First-principles data

compound, system, theory, remark, binding energy (positive if bound) relative to 2 separate atoms of interstitial H 6.4 Å into the amorphous SiO2 (Fermi level at the VBM of orthorhombic HfO2) [eV]
O-vacancy–2H complex near the interface of an orthorhombic HfO2(100) layer on amorphous SiO2, 0.3 Å into the orthorhombic HfO2 from interface 1, r2SCAN, one site in one model; includes a wider rearrangement of the stack; the passivant doesn't stay bonded at the defect; its depth differs with its charge; not checked against measurements, 1.48